Computed values

With HISS, we obtain for Cl on O's site in amorphous InGaZnO4 (cooled at 3 K/ps) (at an O site originally bonded to Ga at 1.88 Å, Zn at 2.02 Å, Zn at 2.10 Å, In at 2.29 Å, Fermi level at the conduction band minimum, against ½Cl2 and ½O2) (remark: a learned potential made the glass; not checked against measurements; one site in one model; includes a lasting rearrangement of the glass) an E<sub>f</sub> (q = +1) of 2.07 eV and an E<sub>f</sub> (q = -1) of 3.53 eV.
With r²SCAN+rVV10//rev-vdW-DF2, we obtain for atomic H adsorbed on Mo(321) precovered with 10.8 H per nm² (1.67 nm² cell) (remark: the same calculation in rev-vdW-DF2 missed its lab check on clean surfaces) a ΔE<sub>f</sub> (vs. H<sub>2</sub>(g)) of -0.50 eV.
Calculations on H(ads) on Ru(0001) predosed with Cl to 5.9 atoms per nm² (slab area 1.02 × 10⁻¹⁴ cm² per cell) with RPBE//rev-vdW-DF2 (remark: the same calculation in rev-vdW-DF2 missed its lab check on clean surfaces) yield a ΔE<sub>f</sub> (vs. H<sub>2</sub>(g)) of -0.26 eV and an adsorption energy penalty vs. the clean surface (positive = weaker binding) of 0.21 eV.
With RPBE//rev-vdW-DF2, we obtain for Rh(111) with adsorbed cyclo-CCHCH<sub>2</sub>CHCHCHCH<sub>2</sub>CH (remark: the same calculation in rev-vdW-DF2 missed its lab check) a ΔE<sub>form</sub> (ref. CH<sub>4</sub>(g) and H<sub>2</sub>(g)) of 9.88 eV.
With rev-vdW-DF2, we obtain for CCCC* on Ir(211) (remark: this method missed its lab check) a ΔE<sub>form</sub> (ref. CH<sub>4</sub>(g) and H<sub>2</sub>(g)) of 5.88 eV.
Calculations on an interstitial O2 molecule in amorphous In-Ga oxide (In:Ga = 1:1) (at a site beside a void where it rests at charge 0 as a triplet O2 molecule, with O bonded to no metal, and O bonded to no metal, Fermi level at the conduction band minimum, against O2 gas) with r²SCAN (remark: a learned potential made the glass; not checked against measurements, and a related check on crystals missed; without dispersion; one site in one model) yield an E<sub>f</sub> (q = 0) of 0.75 eV, an E<sub>f</sub> (q = -1) of 0.25 eV and an E<sub>f</sub> (q = -2) of -0.19 eV.